compound  space group  case  functional  remark  result
Mg2Ag3In (10-10) surface  P-3m1  8.1 Å film  PBEsol  -  surface formation energy 0.89 J/m^2
RhIn6  P4/mmm  -  LDA  -  DOS within ~0.4 eV of E_F 0.466 states/eV per atom
CuAlSTe (010) surface  Cc  4.0 Å film  PBEsol  -  theoretical band gap E_g 2.11 eV
AgCo2NiF8  Cmmm  -  r2SCAN  not the ground state  E_f -2.03 eV per atom
NiB4  R-3m  point defect N_B (7-fold site), 1 in 52  HSE06  -  DOS within ~0.4 eV of E_F 0.101 states/eV per atom
AgGaSTe  Cc  -  LDA  doubtful: it includes the strain energy of another functional's geometry  E_f -0.37 eV per atom
ScPt2Si (110) surface  Cmcm  3.4 Å film  PBEsol  -  work function φ 2.87 eV
Zr6Sn2O  P4/mnc  -  rev-vdW-DF2  -  DOS within ~0.4 eV of E_F 0.701 states/eV per atom
Y2CuO4 (110) surface  Cmce  12.3 Å film  HSE06  doubtful: it includes the strain energy of another functional's geometry  surface formation energy 1.52 J/m^2
Mn3Cu4Ge2  -  thin film exposing the (10-10) face, about 12 Å thick (on the ordered crystal's own axes), with Ni for the outermost Cu  PBEsol  -  average nearest-neighbour interatomic distance 2.442 Å; thickness d from the bottommost to the topmost atom 10.15 Å; distance from a substituent to the closest unsubstituted atom of the slab 2.427 Å
SnSi  P63/mmc  -  PBEsol  -  volume per atom 26.8 Å^3/atom
ZrTi3Fe4  P4/mmm  -  PBEsol  -  DOS within ~0.4 eV of E_F 0.561 states/eV per atom
Y6In2N (111) surface  Fm-3m  22.1 Å film  PET-OMat-S (machine-learned potential)  -  surface formation energy 0.88 J/m^2
V11Ru (001) surface  Immm  18.7 Å film  r2SCAN+SOC  -  work function φ 4.85 eV
ordered MnP0.5As0.5  Pmn2_1  -  MACE-MPA-0 (machine-learned potential)  -  volume per atom 12.9 Å^3/atom
KLiCrO4  I-4  (100) surface, 5.5 Å film  HSE06  -  CBM depth below vacuum 2.03 eV
BaPd2Ag4  I4/mmm  point defect V_Ba⁰, 28-atom cell  TM  -  DOS within ~0.4 eV of E_F 0.390 states/eV per atom
V4ZnAlC2  Amm2  -  PBEsol  -  volume per atom 11.7 Å^3/atom
Pd4CuSn  C2/m  -  r2SCAN  -  a-axis length 4.645 Å; unit-cell edge length b 8.750 Å; c-axis length 4.624 Å
ordered Cd0.75Hg0.25S0.5Te0.5 (11-20) surface  P3m1  4.4 Å film  r2SCAN+D3(BJ)  -  CBM depth below vacuum 3.40 eV
delafossite LaCuO2  -  point defect Na_Cu, 1 in 8  SevenNet-l3i5 (machine-learned potential)  -  energy of substitution -0.96 eV
SrHg2In2  I4/mmm  -  PBEsol  -  volume per atom 26.4 Å^3/atom
HgGa2Se3Te  P1  point defect Ag_Hg, 1 in 5  HSE06  -  theoretical largest energy gap near the Fermi level 1.267 eV; theoretical HOMO-LUMO energy gap ΔE_HL 0.146 eV; net magnetic moment of the simulation cell (spin only) 1 μ_B; largest local magnetic moment (spin contribution) 0.280 μ_B
ordered Hf0.5Zr1.5MoSi2  Amm2  -  PET-MAD-S 1.6 (machine-learned potential)  -  speed of sound (shear waves, polycrystal) 3.971 km s⁻¹; θ_D from elastic constants 508.8 K